Simulation summary

S2W (space group P63/mmc, no. 194), two-dimensional structure, 2L by rev-vdW-DF2 -> hole effective mass (harmonic mean over directions) 0.877 m0
Cd5S3Se2 (space group Cm), (010) surface, 6.4 Å film by PET-MAD-S 1.6 (machine-learned potential) -> surface energy per unit area 0.5 J/m^2
AgCuS (space group Cmcm), (100) surface, 5.9 Å film by PBE (remark: doubtful: it includes the strain energy of another functional's geometry) -> surface energy per unit area 0.3 J/m^2
C2NbSi (space group P63mc, no. 186), Si_C[0] (next to 1 Nb and 3 Si), cell size N_atoms = 32 by r2SCAN -> N(E) within ~0.4 eV of E_F 0.349 states/eV per atom
Mo2S3Te (space group Cm, no. 8), two-dimensional structure, 2L by PBE+D3(BJ) -> computed E_gap 1.0 eV
C5TiZr4 (space group C2/m, no. 12) by PET-MAD-S 1.6 (machine-learned potential) -> G_VRH 159.3 GPa, Young's modulus (Voigt–Reuss–Hill average) 382.3 GPa, polycrystalline Poisson's ratio ν (Hill average) 0.200, longitudinal sound velocity v_l (polycrystalline) 8.257 km s⁻¹, polycrystalline transverse sound velocity 5.056 km s⁻¹, Θ_D (elastic) 714.1 K
CuIrLu4Zn2 (space group R-3m, no. 166), (10-10) facet, film thickness 4.1 Å by SevenNet-l3i5 (machine-learned potential) -> surface energy per unit area 0.9 J/m^2
BiMn (space group P63/mmc, no. 194), (11-20) facet, film thickness 4.3 Å by LDA -> magnetization M 1.7 Bohr magnetons per atom
Au, (111) film, about 7 Å thick, with Pd for the outermost Au by revPBE -> work function φ 5.0 eV
ZrTiO4 (space group P21/m), (010) surface, 7.2 Å film by WC -> IP 6.9 eV
Au3In (space group Pmmn, no. 59) by LDA -> N(E) within ~0.2 eV of E_F 0.306 states/eV per atom
Al2NiTa (space group I-4m2, no. 119) by EAM (force field) (remark: doubtful: it relaxed to a cell whose proportions differ from the given one's by over 8%; without LO-TO splitting) -> highest phonon wavenumber at q = 0 (without LO–TO splitting) 312 cm^-1
Cd2Hg2Se3Te (space group Pm, no. 6), V_Hg[0] (next to 3 Se and 1 Te), cell size N_atoms = 32 by PBEsol -> average outward displacement of the defect's nearest neighbors -0.270 Å, displacement d_max of the most displaced host atom 0.479 Å
AlRhTh (space group P31m, no. 157), V_Rh[0] (next to 6 Al and 3 Th), cell size N_atoms = 27 by r2SCAN -> N(E) within ~0.4 eV of E_F 0.653 states/eV per atom
LiPZn (space group F-43m, no. 216) by HSE06 -> computed E_gap 1.9 eV; vs expt.: band gap = 2.04 eV (half-Heusler)
Cs2Ga2STe3 (space group P1, no. 1) by PBE -> calculated density 4.102 g/cm3, average distance from each atom to its closest neighbor 2.825 Å, a-axis length 6.592 Å, unit-cell parameter b 7.769 Å, c lattice constant 7.878 Å, average distance from S to its 2 nearest neighbors 2.333 Å